Compound, Symmetry, System, expt., Theory, Remark, Result
Au2AgSb, Amm2, -, -, r²SCAN, -, density 13.10 g/cm³; mean distance to the nearest neighbour 2.830 Å; lattice constant a 4.672 Å; lattice constant b 6.898 Å; lattice constant c 9.810 Å; mean distance from the Sb site to its 12 nearest neighbours 3.107 Å
MgZnO2, R3m, -1.2% biaxial strain in the (0001) plane, -, r2SCAN+D3(BJ)-ATM, doubtful, hole mass (harmonic mean over directions) 0.850 m_e
BaSrPb2O6, Cmmm, -, -, SevenNet-0 (machine-learned potential), -, bulk modulus 101 GPa
YInN2, I4/mmm, -, -, GGA-PBE, -, formation energy -0.67 eV/atom
Al3NO3, R-3m, -, "Al3NO3 (cubic, Fd-3m): density 3.78 g/cm³ (calculated from lattice parameter)", GGA-PBEsol, -, lattice constant a 5.635 Å; lattice constant c 14.01 Å; density 3.696 g/cm³; mean distance to the nearest neighbour 1.856 Å
ZrHfSi2, Pmmm, -, -, r2SCAN+rVV10, -, density of states within about 0.2 eV of the Fermi level 0.403 states/eV per atom; mean Fermi velocity 4.466 10⁵ m/s
LiVNbO4, P4322, -, -, PBE+U, -, magnetic moment 0.00 μB/atom
AuCuSn2, P-31m, -, -, PET-OMat-S (machine-learned potential), -, lowest optical phonon at the zone centre (negative if imaginary) 53.48 cm⁻¹
HfSiGe2, Pm, -, -, LDA, doubtful, theoretical band gap 0.00 eV
TaNbO5, P2/m, -1% biaxial strain in the (100) plane, -, GGA-PBEsol, -, lattice constant a 5.679 Å; lattice constant b 3.523 Å; lattice constant c 11.86 Å; density 4.951 g/cm³; mean distance to the nearest neighbour 1.856 Å; shortest distance from Ta to its first shell of neighbours 1.817 Å
AuCu5Sn6, P-3m1, +3% biaxial strain in the (10-10) plane, -, GGA-PBEsol, doubtful, longest distance from Cu to its first shell of neighbours 2.750 Å
RuCoNiSi6, P3m1, +1% biaxial strain in the (0001) plane, -, GGA-PBEsol, -, strain normal to the (0001) plane -0.706 %
MoPtNi, Imm2, +1% uniaxial strain along [001], -, GGA-PBEsol, -, volume 13.5 Å³/atom
Ga2AlNP2, Imm2, at 5 GPa, -, HSE06@PBE, -, theoretical band gap 1.20 eV
ZnGeO3, C2/c, -, -, GGA-PBE, -, formation energy -1.55 eV/atom
SnTiN2, Ima2, -, -, PET-OMAD-S (machine-learned potential), -, formation energy -0.78 eV/atom
Ba3Sr2Bi3, P-4m2, -, -, GGA-PBE, -, formation energy -0.66 eV/atom
Sn2HfTiO6, Fm-3m, -, -, r²SCAN, -, hole mass (harmonic mean over directions) 0.392 m_e
TiTaC, R3m, -, -, RPBE, -, volume 13.9 Å³/atom
InSbTe3, -, free-standing 2D crystal, -, GGA-PBEsol, -, formation energy -0.15 eV/atom
SnSi7C4Ge4, P3m1, at 5 GPa, -, GGA-PBEsol, "doubtful: the cells may differ in a second way, such as a distortion that only some of them made, so their differences needn't come from the stated change", density of states within about 0.4 eV of the Fermi level 0.288 states/eV per atom
TiSnSSe3, -, "free-standing 2D crystal, +2% uniaxial strain along a shortest lattice vector", -, GGA-PBEsol, -, theoretical band gap 0.00 eV
CaCdZn2O4, Amm2, -1.5% biaxial strain in the (010) plane, -, vdW-DF-C09, -, "hole mass (harmonic mean over directions) 0.651 m_e; energy relative to the unstrained cell 3.395 meV/atom; mean in-plane stress, positive in tension -2.557 GPa"
TaV3O8, Amm2, +0.5% uniaxial strain along [010], -, GGA-PBEsol, -, theoretical band gap 0.00 eV
BaSrF4, P4/nmm, -, -, PET-MAD-S 1.6 (machine-learned potential), -, lowest optical phonon at the zone centre (negative if imaginary) 67.49 cm⁻¹
CaHgAsI, Pmm2, -, -, GGA-PBEsol, -, formation energy -0.69 eV/atom
FeRhAl2, Fm-3m, -, -, r²SCAN, -, mean Fermi velocity 5.242 10⁵ m/s; shear modulus (Hill average) 128.7 GPa; Young's modulus (Hill average) 319.0 GPa; elastic constant C11 360.4 GPa; elastic constant C12 126.3 GPa; elastic constant C44 137.0 GPa
Mg3Zn5O8, Pm, -1% uniaxial strain along [001], -, LDA, -, volume 11.4 Å³/atom
ScAlN2, P4/mmm, -, -, RPBE, -, lowest optical phonon at the zone centre (negative if imaginary) 115.2 cm⁻¹
Ta2Nb3N5, R-3m, -, -, r²SCAN, -, lattice constant a 3.119 Å; lattice constant c 38.21 Å; density 10.99 g/cm³; mean distance to the nearest neighbour 2.192 Å; shortest distance from N to its first shell of neighbours 2.164 Å; longest distance from N to its first shell of neighbours 2.244 Å
CdInAlO4, R3m, -, -, GGA-PBE, -, lowest optical phonon at the zone centre (negative if imaginary) 69.21 cm⁻¹
ZrTaTi2Si4, Pmmm, at 2 GPa, -, GGA-PBEsol, -, longest distance from Si to its first shell of neighbours 2.934 Å; change in volume -1.372 %